Compound  Space group  Case  Functional  Remark  Result
HfS2  I-42d  Al substituting for Hf, 25% Al  SCAN  -  net magnetic moment of the simulation cell (spin only) 1 Bohr magnetons; maximum local spin moment 0.299 Bohr magnetons
triclinic Mg3Zn4S6Se  P1, No. 1  neutral vacancy on the Zn sublattice (site 1 of 4), 28-site supercell  HSE06  doubtful  net magnetic moment of the simulation cell (spin only) 1.999 Bohr magnetons
monoclinic Y2Sc3InN6  Cm, No. 8  neutral vacancy on the Y sublattice (site 1 of 2), 24-site supercell  WC  doubtful  net magnetic moment of the simulation cell (spin only) 0.208 Bohr magnetons; maximum local spin moment 0.058 Bohr magnetons
monoclinic InAlPAs  Pm, No. 6  neutral vacancy on the P sublattice (site 1 of 3), 24-site supercell  HSE06  doubtful  net magnetic moment of the simulation cell (spin only) 0.250 Bohr magnetons; maximum local spin moment 0.020 Bohr magnetons
MgZn3O4  P-43m  Al substituting for Zn, 1 in 12  BLYP+D3  doubtful  net magnetic moment of the simulation cell (spin only) 0.001 Bohr magnetons; maximum local spin moment 0.000 Bohr magnetons
tetragonal ordered Ge0.5Si2.5N4  I-4, No. 82  neutral vacancy on the N sublattice (next to 3 Si), 28-site supercell  AM05  doubtful  net magnetic moment of the simulation cell (spin only) 0.333 Bohr magnetons; maximum local spin moment 0.126 Bohr magnetons
Cd5STe4  Cm  Sb substituting for Cd (site 4 of 5), 1 in 15  PBE+D3(BJ)  doubtful: the moment doesn't fit the electron count, so bands are partly filled on this k-mesh  net magnetic moment of the simulation cell (spin only) 0.778 Bohr magnetons; maximum local spin moment 0.181 Bohr magnetons
orthorhombic K2Te  Immm, No. 71  Sb-on-Te substitution, +1% biaxial strain in the (110) plane, 1/8 doping  PBE  -  net magnetic moment of the simulation cell (spin only) 1 Bohr magnetons; maximum local spin moment 0.253 Bohr magnetons